r2SCAN run on monoclinic HfO2(-111), starting from the bare surface, with 2 F put in place of O at 1.5 per nm², recoil ejection of HfF from the surface, kick along the outward normal to the entire HfF group with the ligands it shares with neighbours, 6 Hf–O and 1 F–Hf surface bonds, Hf 1.93 Å beneath the top atom, cell area 1.31 nm², 0 K finished: mean Bader charge on the bonded O neighbors before the kick = -1.30 e
r2SCAN run on rearranged form of amorphous Al2O3 with OH, then modified (OH replaced by F: 5.4 per nm²), recoil ejection of AlF from the surface, kick along the outward normal to the group AlF as a whole with ligands that it shared with its neighbours, which has 3 Al-O and 1 F-Al bonds to the surface and whose Al lies 2.24 Å below the highest atom, 1.11 nm² cell at 0 K (remark: a learned potential made the glass) finished: mean Bader charge on the bonded O neighbors before the kick = -1.65 e